DFT results

CCSD(T)//ωB97X-D3(BJ) run on gas-phase silylation reaction CuI + Si2H6 → Cu(SiH3) + SiH3I (remark: not checked against measurements) finished: reaction enthalpy at 298 K = 30.5 kJ/mol
transition-state theory on HSE06-D3(BJ)//r2SCAN+rVV10 run on amorphous Ta2O5 with 4.7 OH per nm², MoCl5 adsorbed on a full inhibitor layer of aniline (bound by aniline + OH* → C6H6N* + H2O; 3.9 per nm²), less one molecule per cell,, 1.27 nm² cell (remark: not checked against measurements; one patch of a glass that a learned potential made; the adsorbed precursor is ionized, so this holds only at about one per cell; the slab has a lower form; with estimated vibrations) finished: Arrhenius activation energy of molecular desorption (400 °C) = 1.15 eV, log10 of the rate constant of molecular desorption in s⁻¹ (250 °C) = 5.4, log10 of the rate constant of molecular desorption in s⁻¹ (400 °C) = 7.9, log10 of the rate constant of molecular desorption in s⁻¹ (550 °C) = 9.5
ωB97M-V/SMD//B3LYP-D4 with 12 explicit outer waters run on aqueous species Zr(O2)(OH)3(H2O)⁻, roughly trigonal prismatic, singlet, ligand bound by 2 O; ligand, in any protonation state: peroxide finished: total intrinsic atomic orbital charge on the outer waters = -0.37 e
RPBE//rev-vdW-DF2 run on the reaction CH3O* → HCHO* + H* on Al/Ni-terminated NiAl(110) (remark: not checked against measurements) finished: reaction energy (each species adsorbed separately) = 0.78 eV
HSE06 hybrid DFT run on Ba5Ga5Sn (P-6m2), r2SCAN structure finished: ballistic conductance per area (across the (0001) plane) = 0.160 ×10¹⁵ S/m², ballistic conductance per area (across the (10-10) plane) = 0.189 ×10¹⁵ S/m², ballistic conductance per area (across the (11-20) plane) = 0.201 ×10¹⁵ S/m², ballistic conductance per area (across the (10-11) plane) = 0.199 ×10¹⁵ S/m²
RPBE//rev-vdW-DF2 run on CH3NC(CH2)NCH2 + O → CH3NC(CH2)NCH + OH reaction with all species adsorbed on Ru(10-11) finished: activation barrier from the separately adsorbed reactants = 1.51 eV
RPBE//r2SCAN+rVV10 run on β-Si3N4(0001) with 6.0 NH2 and 6.0 NH per nm², etch step (*N)Si(OH)3 + HF(g) → *NH + SiF(OH)3(g) (HF breaking the last Si-N back bond; once the site has reacted with 2 H2O), 1.50 nm² cell (remark: r2SCAN+rVV10 missed its lab check on barriers; a higher saddle may lie on the way; a lower path may exist) finished: activation barrier (from the adsorbed state) = 1.35 eV, transition-state energy (relative to the separated reactants) = 0.77 eV, reverse barrier (from the adsorbed products) = 2.46 eV
HSE06 hybrid DFT run on MgO (Fm-3m), Zn migration by the interstitial mechanism, path: the lowest for long-range travel, charge +2 (remark: not checked against measurements) finished: migration barrier = 0.86 eV, migration volume (positive if pressure raises the barrier) = 0.6 Å³, slope of the migration barrier with tensile biaxial strain in the (001) plane (minimum over orientations) = -275 meV/%, slope of the migration barrier with tensile biaxial strain in the (001) plane (maximum over orientations) = 124 meV/%, slope of the migration barrier with tensile strain under uniaxial stress along [110] (minimum over orientations) = -156 meV/%, slope of the migration barrier with tensile strain under uniaxial stress along [110] (maximum over orientations) = 59 meV/%
r2SCAN-D4//ωB97X-D3(BJ) run on gas-phase dissociative electron attachment e⁻ + nPrCHO → CH3CH2CH2CO + H⁻, parent molecule: butanal (remark: not checked against measurements) finished: thermochemical threshold energy at 0 K = 2.92 eV
r2SCAN meta-GGA run on amorphous In-Ga-Zn oxide (In:Ga:Zn = 5:1:3), Zn atom (bonded to 3 O and 1 H; to 4 O without the defect; 1.80 Å from the defect) at an O vacancy holding one H (charge +1; as H on metal; the missing O was bonded to 1 Ga and 2 Zn; nearest metals Ga at 1.8 Å, Zn at 2.0 Å, Zn at 2.3 Å, Zn at 2.9 Å and Zn at 3.2 Å) (remark: not checked against measurements; a learned potential made the glass; without the cell's charged background, about 0.2 eV higher per unit of positive charge; with the core hole its sign may differ) finished: initial-state Zn 1s binding-energy shift (relative to its element's mean in the defect-free film) = 0.53 eV, initial-state Zn 1s binding-energy shift (relative to the same atom without the defect) = 0.84 eV
ωB97M-V//ωB97X-D3(BJ) run on gaseous VCl4, name: vanadium tetrachloride finished: change in the cation's energy on relaxing from the neutral's geometry = -0.24 eV, change in the anion's energy on relaxing from the neutral's geometry = -0.52 eV
HSE06-D3//r2SCAN+rVV10 run on atomic Cl adsorbed on hydroxylated monoclinic HfO2(-111), with 2.3 terminal OH, 2.3 bridging OH and 2.3 H2O per nm², coverage 0.76 per nm² (remark: not checked against measurements) finished: adsorption energy (negative if bound) = -1.25 eV, adsorption energy (against half a free Cl2 molecule) = 0.07 eV